Simulation summary

Crystal	Space group	Functional	B0 [GPa]
BiTeSe	#12	r2SCAN	18